Calculated properties

When Ca2TmMn4O8 [Amm2] is calculated with DFT (r2SCAN) (remark: 4f levels left out), the calculated E_CBM − E_VBM over the mesh k-points only (may exceed the true Eg, taken as 0 if below 0.1 eV) is 0.00 eV. We ran DFT-PBEsol on Al2YLaO6 [I-42m] (+0.8% uniaxial strain along [100]) and found that its mean atomic volume is 10.5 Å³ per atom. We ran HSE06@PBE on ZnMg5O6 [P2/m] and found that its calculated energy gap is 5.25 eV. When Zr2Ti3N5 [C2/m] (-1.5% biaxial strain in the (001) plane) is calculated with DFT-PBE, the length of lattice vector a is 10.18 angstrom, the unit-cell parameter b is 3.061 angstrom, the cell parameter along the c axis is 7.682 angstrom, the mass density is 6.290 g/cm3, the average nearest-neighbor distance is 2.133 angstrom and the min. Ti–1NN distance is 2.093 angstrom. When ordered GeSe0.5Te0.5 [Pmn21] (+3.38% shear strain between [001] and [010]) is calculated with rev-vdW-DF2 (remark: doubtful: the gap is so narrow that the bands may be inverted), the mh* (harmonic average over directions) is 0.182 m_e. When Pb2MnBa [I4/mmm] is calculated with MACE-MPA-0 (machine-learned potential), the elastic stiffness constant C11 is 41.95 GPa, the elastic stiffness constant C12 is 22.08 GPa, the elastic stiffness constant C13 is 26.78 GPa, the elastic stiffness constant C33 is 47.33 GPa and the elastic stiffness constant C44 is -1.61 GPa. When La8N4S3Se3 [Pm] (-0.75% biaxial strain in the (001) plane) is calculated with DFT-PBEsol, the calculated energy gap is 0.91 eV. We ran BLYP on Bi3AlSc2 [P-6m2] and found that its calculated energy gap is 0.00 eV. We ran HSE06+D3(BJ) on VTaO5 [Pm] and found that its calculated energy gap is 2.07 eV. We ran DFT-PBEsol on TiAu2 [I4/mmm] (+0.8% biaxial strain in the (001) plane) and found that its lattice strain perpendicular to the (001) planes is -0.630 %. We ran DFT (LDA) on ordered Ge0.5Si2.5N4 [Pm] (+2.4% biaxial strain in the (010) plane) and found that its length of lattice vector a is 7.823 angstrom, its unit-cell parameter b is 2.898 angstrom, its cell parameter along the c axis is 7.847 angstrom, its mass density is 3.497 g/cm3, its average nearest-neighbor distance is 1.754 angstrom and its min. Ge–1NN distance is 1.806 angstrom. We ran vdW-DF2 on ordered Mg0.5Zn0.5Se [P3m1] and found that its bulk modulus B is 42 GPa.